First-principles data

## MnNiS2 (space group P-4m2, no. 115)
HSE results
density of electronic states g(E) within roughly 0.4 eV on either side of the Fermi level: 0.303 states/eV per atom